Computed values

Within RPBE, the (11-20) facet of hexagonal LiIr (space group P-6m2) (6.6 Å thick) is found to have a DOS near EF (about ±0.2 eV) of 0.966 states/eV per atom.

The (11-20) facet of hcp osmium (12.4 Å thick) was studied in PET-OMat-S (machine-learned potential), where its E_surf equals 3.83 J/m^2.

The (010) facet of monoclinic ordered Al0.25Ga0.75As (space group Cm) (6.0 Å thick) was studied in LDA, where its conduction band minimum below the vacuum level equals 4.75 eV.

A two-dimensional crystal of monoclinic ordered MoSe0.5S1.5 (space group Cm) (N = 2 layers) was studied in PBE+D3(BJ) (remark: doubtful), where its ionization energy equals 4.89 eV.

The (110) facet of tetragonal RuPdZnPb (space group P4mm) (4.6 Å thick) was studied in PBEsol (remark: doubtful), where its DOS near EF (about ±0.2 eV) equals 0.465 states/eV per atom.

Within revPBE, orthorhombic RuCoIr2Si8 (space group Cmmm) (remark: doubtful: it includes the strain energy of another functional's geometry) is found to have an E_form of -0.34 eV atom⁻¹.

Within PET-MAD-S 1.6 (machine-learned potential), the (010) surface of SnPbSTe (space group Cm) (6.6 Å film) is found to have an E_surf of 0.41 J/m^2.

Within PBE+D3(BJ), the neutral point defect V_Nb in trigonal NbMoSSe3 (space group P3m1) (24 atoms/cell) is found to have an average outward breathing displacement of the defect's nearest neighbours of -0.008 Å and a maximum host-atom displacement Δr_max of 0.060 Å.

Within PBE, the (100) surface of Cd3STe2 (space group I-4m2) (4.5 Å film) is found to have an ionization energy of 5.33 eV.

rhombohedral NiHfO3 (space group R-3) was studied in PBE, where its largest on-site spin moment equals 1.572 μ_B.

Within optB88-vdW, the (001) surface of Ta2C (space group Fd-3m) (6.6 Å film) is found to have a DOS near EF (about ±0.2 eV) of 0.691 states/eV per atom.

A two-dimensional crystal of monoclinic arsenic selenide (space group P21/c) (N = 2 layers) was studied in HSE06@PBE, where its ionization energy equals 5.52 eV.

orthorhombic Cs2PtCl3F3 (space group Fmm2) was studied in LDA (remark: doubtful), where its mh* (harmonic average over directions) equals 2.360 mₑ.

Within HSE06, the neutral point defect O_i in L10 NiFe (space group P4/mmm) (32 atoms/cell) is found to have a total spin moment per cell of 59.43 μ_B and a largest on-site spin moment of 3.286 μ_B.

Within SevenNet-l3i5 (machine-learned potential), the (10-10) surface of Ce2ZrO6 (space group P-3m1) (13.2 Å film) is found to have an E_surf of 1.09 J/m^2.

The (010) facet of monoclinic Ba3Cd2Sb4 (space group C2/m) (7.4 Å thick) was studied in LDA, where its vacuum work function equals 3.63 eV.